| Formula | Space group | Case | Method | Result |
|---|---|---|---|---|
| YNi3Cu2 | P6/mmm | +1.5% biaxial strain in the (0001) plane | HSE06 | lowest Γ-point phonon frequency excluding acoustic modes (imaginary reported as negative) 45.20 cm^-1 |
| rhombohedral scandium bismuth selenide Sc2BiSe | No. 166 | - | PBEsol | incompressibility 76 GPa |